Computed values

| formula | symmetry | system | functional | remark | substitution energy [eV] |
|---|---|---|---|---|---|
| B1 indium phosphide | - | nickel-on-indium substitution (NiIn), 1/16 substitution | N12 | - | -0.2 |
| Ti4AuGa3 | No. 123 | indium-on-gallium substitution (InGa) (site 2 of 2), 1/12 substitution | DFT-r2SCAN | - | 0.8 |
| MnNiN2 | No. 122 | magnesium-on-nickel substitution (MgNi), 1/8 substitution | SevenNet-0 (machine-learned potential) | - | -1.2 |
| Co4Si5 | No. 11 | iron-on-cobalt substitution (FeCo) (site 1 of 4), 1/16 substitution | r2SCAN+rVV10 | - | 0.8 |
| V8Rh | No. 139 | iron-on-vanadium substitution (Fe(V)) (next to 8 V), 1/24 substitution | SevenNet-l3i5 (machine-learned potential) | - | -0.5 |
| 1T-TaS2 | P-3m1 | Ni substituting for Ta, 1 in 9 | PET-OMat-S (machine-learned potential) | doubtful: it includes the strain energy of another functional's geometry | 2.6 |
| L12 NbRu3 | No. 221 | tungsten-on-niobium substitution (WNb), 1/8 substitution | AM05 | doubtful: it includes the strain energy of another functional's geometry | 0.4 |
| orthorhombic SrCuO2 | - | antimony-on-copper substitution (SbCu), 1/8 substitution | DFT-PBEsol | - | -0.1 |
| Zr3Ti2NbN6 | No. 156 | vanadium-on-niobium substitution, 1/4 substitution | MACE-MPA-0 (machine-learned potential) | doubtful: the cells may differ in a second way, such as a distortion that only some of them made, so their differences needn't come from the stated change | 0.2 |
| La9AlSn2 | No. 123 | arsenic-on-tin substitution (AsSn), 1/4 substitution | r2SCAN+SOC | - | -0.3 |
| Co4Al13 | No. 58 | mercury-on-aluminum substitution (HgAl) (site 8 of 15), 1/78 substitution | DFT-HSE06 | - | 1.2 |
| full-Heusler Co2FeAl | - | germanium-on-iron substitution (GeFe), 1/8 substitution | DFT-r2SCAN | - | 0.6 |
| ZrNi2Si2 | No. 139 | titanium-on-zirconium substitution (TiZr), 1/5 substitution | SG4 | - | 1.1 |
| TaNi9Zn2 | No. 123 | gallium-on-zinc substitution (GaZn), 1/8 substitution | DFT-r2SCAN | doubtful: it includes the strain energy of another functional's geometry | -0.7 |
| Pt2Si (diplatinum silicide) | No. 139 | zinc-on-platinum substitution (ZnPt), 1/16 substitution | DFT-HSE06 | - | 1.9 |
| Ag2CdGeS4 | No. 31 | silicon-on-germanium substitution (SiGe), 1/4 substitution | DFT-PBEsol | - | -1.0 |
| La2Ir2Ni | No. 12 | silver-on-iridium substitution (AgIr), 1/12 substitution | DFT-PBEsol | - | 0.9 |
| SbSeCl | No. 186 | arsenic-on-selenium substitution (AsSe), 1/18 substitution | HSE06+D3(BJ) | - | 1.5 |
| zinc-blende ZnS | No. 216 | rhenium-on-zinc substitution (ReZn), 1/16 substitution | MACE-MPA-0 (machine-learned potential) | - | 4.1 |
| Mg6PtGa2 | No. 157 | lead-on-magnesium substitution (PbMg) (13-fold site), 1/36 substitution | DFT-PBEsol | doubtful | 0.4 |
| RbAlPH | No. 186 | arsenic-on-phosphorus substitution (AsP), 1/18 substitution | r2SCAN+rVV10 | - | 0.1 |
| Rh2PtIn | No. 123 | cadmium-on-indium substitution (CdIn), 1/8 substitution | DFT-r2SCAN | - | 0.9 |
| Hf3N2O3 | No. 36 | sulfur-on-nitrogen substitution (SN) (3-fold site), 1/8 substitution | r2SCAN+D3(BJ) | doubtful: it includes the strain energy of another functional's geometry | 1.9 |
| Ta4Mo3 | No. 166 | hafnium-on-tantalum substitution (HfTa) (site 1 of 2), 1/16 substitution | SevenNet-0 (machine-learned potential) | - | 0.2 |
| CoSn2 | I4/mcm | Au substituting for Co, 1 in 8 | DFT-HSE06 | doubtful: it includes the strain energy of another functional's geometry | 0.0 |
| Hf4ZrC4N | R3m | Sn substituting for Zr, 1 in 4 | PET-MAD-S 1.6 (machine-learned potential) | - | 5.1 |
| Cs2Ba3Cu2Sb2S10 | No. 2 | tellurium-on-sulfur substitution (TeS) (site 1 of 5), 1/20 substitution | r2SCAN+D3(BJ) | doubtful: it includes the strain energy of another functional's geometry | 1.0 |
| Li2Nb2Se3S | No. 156 | titanium-on-niobium substitution (TiNb) (next to 3 S and 3 Se), 1/8 substitution | DFT-r2SCAN | - | -0.4 |
| Hf6Zr2N | No. 225 | tungsten-on-hafnium substitution (WHf), 1/24 substitution | DFT-HSE06 | - | 1.5 |
| AlN (aluminum nitride) | No. 225 | arsenic-on-aluminum substitution (AsAl), 1/27 substitution | DFT-HSE06 | doubtful: it includes the strain energy of another functional's geometry | 7.1 |
| Hf4Co7Ge6 | No. 229 | arsenic-on-cobalt substitution (AsCo) (6-fold site), 1/14 substitution | DFT-r2SCAN | doubtful | 3.4 |
| YB6 (yttrium hexaboride) | No. 221 | magnesium-on-yttrium substitution (MgY), 1/8 substitution | DFT-HSE06 | - | 2.9 |